DFT results

Calculations on HgCdSeTe in I212121, No. 24 with PBEsol (remark: without LO-TO splitting) yield a top zone-centre optical mode of 177 cm-1.

With SevenNet-0 (machine-learned potential), we obtain for Si2SnGe in Cc, No. 9 (uniaxial [001] strain of +2%, laterally clamped) a frequency of the lowest Γ-point optical mode (negative values denote imaginary frequencies) of 74.60 cm-1.

Calculations on Ru3Ir in P-6m2, No. 187 with PBEsol yield an intrinsic resistivity at 300 K of 7.4 uOhm cm.

Calculations on Li2BeSiTe4 in I-4, No. 82 (pressure: 4 GPa) with r²SCAN yield a frequency of the lowest Γ-point optical mode (negative values denote imaginary frequencies) of 51.48 cm-1, a mean electronic dielectric constant ε_∞ of 6.613, a n_∞ (orientational average) of 2.572 and a birefringence (n_e − n_o) of 0.057.

With r2SCAN+D3(BJ), we obtain for Ba3Sb2O8 in R-3m a mean atomic volume of 17.3 Å^3/atom.

With PBEsol, we obtain for ZrNbVW in F-43m, No. 216 (using the TiNbVW cell parameters) an intrinsic resistivity at 300 K of 20.9 uOhm cm.

With r²SCAN, we obtain for Cs2PbBr4 in C2/m, No. 12 (-2% (010) biaxial strain) (remark: without LO-TO splitting) a top zone-centre optical mode of 130 cm-1.

With r²SCAN, we obtain for CaZrHf2O7 in C2 a heat of formation of -3.59 eV/atom.